[SOGGA11] HfTiN2O (I4mm), V substituting for Ti, 1 in 5 (remark: doubtful: the moment doesn't fit the electron count, so bands are partly filled on this k-mesh): total spin moment per cell = 0.778 Bohr magnetons, maximum local spin moment = 0.597 Bohr magnetons
[PBEsol] SnCoCuS4 (#74), Sb-on-Co substitution, 1 in every 4 substituted (remark: doubtful): total spin moment per cell = 0.301 Bohr magnetons, maximum local spin moment = 0.197 Bohr magnetons
[PBEsol] InCu2BS4 (#82), P-on-S substitution, 1 in every 20 substituted (remark: doubtful: the moment doesn't fit the electron count, so bands are partly filled on this k-mesh): total spin moment per cell = 0.797 Bohr magnetons, maximum local spin moment = 0.110 Bohr magnetons
[r²SCAN+rVV10] Ga4B3As7 (#8), Zn-on-Ga substitution (site 3 of 4), 1 in every 12 substituted (remark: doubtful): total spin moment per cell = 0.250 Bohr magnetons, maximum local spin moment = 0.027 Bohr magnetons
[r2SCAN] Fe2Zn25Se27 (#44), dopants close together: total spin moment per cell = 8 Bohr magnetons, maximum local spin moment = 3.441 Bohr magnetons
[r2SCAN] Zr3Al2Zn3N8 (#8), C-on-N substitution (site 5 of 6), 1 in every 16 substituted: total spin moment per cell = 1 Bohr magnetons, maximum local spin moment = 0.417 Bohr magnetons
[r²SCAN+D3(BJ)-ATM] ordered Mg0.4Zn0.6Se0.4Te0.6 (#8), In-on-Zn substitution (site 1 of 3), 1 in every 9 substituted (remark: doubtful: the moment doesn't fit the electron count, so bands are partly filled on this k-mesh): total spin moment per cell = 0.875 Bohr magnetons, maximum local spin moment = 0.206 Bohr magnetons
[PBEsol] BaMnPtO6 (P312), neutral O vacancy, 27-atom cell: total spin moment per cell = 5 Bohr magnetons, maximum local spin moment = 1.837 Bohr magnetons
[r²SCAN+D3(BJ)-ATM] SiC2N4 (#224), Au-on-Si substitution, 1 in every 8 substituted: total spin moment per cell = 3 Bohr magnetons, maximum local spin moment = 0.772 Bohr magnetons
[PBEsol] BiGd3O7 (#63), neutral O monovacancy (site 1 of 4), 44-atom host supercell: total spin moment per cell = 84 Bohr magnetons, maximum local spin moment = 6.863 Bohr magnetons
[r²SCAN+D4] ordered In0.5Ga0.125Al0.375N (#8), neutral In monovacancy (site 4 of 4), 32-atom host supercell: total spin moment per cell = 3 Bohr magnetons, maximum local spin moment = 0.662 Bohr magnetons
[SCAN+rVV10] BiTlNaCs (#160), Sn-on-Bi substitution, 1 in every 8 substituted (remark: doubtful: the moment doesn't fit the electron count, so bands are partly filled on this k-mesh): total spin moment per cell = 0.781 Bohr magnetons, maximum local spin moment = 0.133 Bohr magnetons
[HISS] Mn2CuSe4 (#227), neutral Mn-on-Cu antisite defect, 28-atom host supercell: total spin moment per cell = 34 Bohr magnetons, maximum local spin moment = 4.440 Bohr magnetons
[r²SCAN+rVV10] Cd5ZnS3Se3 (Cm), neutral Cd vacancy (site 4 of 5), 24-atom cell (remark: doubtful: the moment doesn't fit the electron count, so bands are partly filled on this k-mesh): total spin moment per cell = 1.571 Bohr magnetons, maximum local spin moment = 0.251 Bohr magnetons
[vdW-DF-cx] BiSeO (#139), P-on-Se substitution, 1 in every 10 substituted (remark: doubtful: the moment doesn't fit the electron count, so bands are partly filled on this k-mesh): total spin moment per cell = 0.809 Bohr magnetons, maximum local spin moment = 0.196 Bohr magnetons
[r²SCAN+rVV10] Sr2MnSi2O7 (P-421m), neutral Cu interstitial, 48-atom cell: total spin moment per cell = 19 Bohr magnetons, maximum local spin moment = 4.192 Bohr magnetons
[r²SCAN+D3(BJ)] SrCuF4 (I4/mcm), Cl substituting for F, 1 in 16: total spin moment per cell = 4 Bohr magnetons, maximum local spin moment = 0.787 Bohr magnetons
[PBEsol] ordered Hf0.25Ti0.75O2 (#71), F-on-O substitution (site 2 of 3), 1 in every 32 substituted (remark: doubtful: the moment doesn't fit the electron count, so bands are partly filled on this k-mesh): total spin moment per cell = 0.796 Bohr magnetons, maximum local spin moment = 0.080 Bohr magnetons
[r²SCAN+D4] Ga4Al3N3P4 (Cm), neutral Al vacancy (next to 1 N), 42-atom cell (remark: doubtful): total spin moment per cell = 0.323 Bohr magnetons, maximum local spin moment = 0.024 Bohr magnetons
[r2SCAN] CsKNiC4N4 (C2/c), neutral N vacancy (site 1 of 2), 44-atom cell: total spin moment per cell = 1 Bohr magnetons, maximum local spin moment = 0.221 Bohr magnetons
[r²SCAN+rVV10] MnCdBr4 (#166), neutral Br monovacancy (next to 3 Cd), 24-atom host supercell (remark: doubtful: the moment doesn't fit the electron count, so bands are partly filled on this k-mesh): total spin moment per cell = 20.78 Bohr magnetons, maximum local spin moment = 4.528 Bohr magnetons
[LDA] AgCr3O8 (#2), Mo-on-Cr substitution (6-fold site), 1 in every 9 substituted (remark: doubtful: the moment doesn't fit the electron count, so bands are partly filled on this k-mesh): total spin moment per cell = 8.723 Bohr magnetons, maximum local spin moment = 2.758 Bohr magnetons
[v2-sregTM] RuSrTeO6 (#149), neutral O monovacancy, 27-atom host supercell: total spin moment per cell = 5.986 Bohr magnetons, maximum local spin moment = 1.454 Bohr magnetons
[r2SCAN] CaMgPO4F (C2/c), neutral F vacancy, 32-atom cell: total spin moment per cell = 1 Bohr magnetons, maximum local spin moment = 0.055 Bohr magnetons
[PBEsol] SiS2 (silicon disulfide), Ga-on-Si substitution in a sheet, 4.17% Ga substitution: total spin moment per cell = 1 Bohr magnetons, maximum local spin moment = 0.113 Bohr magnetons
[r2SCAN] OsLiCl6 (#12), neutral Li-on-Os antisite defect, 32-atom host supercell: total spin moment per cell = 1 Bohr magnetons, maximum local spin moment = 1.732 Bohr magnetons
[r²SCAN+D3(BJ)-ATM] Cu2Sr5O8 (#139), neutral O monovacancy, 45-atom host supercell (remark: doubtful: the moment doesn't fit the electron count, so bands are partly filled on this k-mesh): total spin moment per cell = 1.778 Bohr magnetons, maximum local spin moment = 0.478 Bohr magnetons
[rVV10] beta-selenium dioxide, Fe-on-Se substitution (site 2 of 2), 1 in every 8 substituted: total spin moment per cell = 4 Bohr magnetons, maximum local spin moment = 2.727 Bohr magnetons
[PBEsol] ordered Mg0.5Cd0.5S (#115), Cu-on-Mg substitution, 1 in every 8 substituted: total spin moment per cell = 1 Bohr magnetons, maximum local spin moment = 0.347 Bohr magnetons
[HSE06] scheelite-type lutetium orthovanadate (#88), La-on-vanadium substitution, 12.5% La substitution: total spin moment per cell = 2 Bohr magnetons
[SOGGA] AlZn2CuTe4 (#121), Pb-on-Al substitution, 1 in every 5 substituted (remark: doubtful: the k-mesh, or the interpolation on it, may be too coarse): total spin moment per cell = 0.242 Bohr magnetons, maximum local spin moment = 0.022 Bohr magnetons
[vdW-DF] PbP2O6 (#14), neutral P monovacancy (site 1 of 4), 72-atom host supercell: total spin moment per cell = 1 Bohr magnetons, maximum local spin moment = 0.516 Bohr magnetons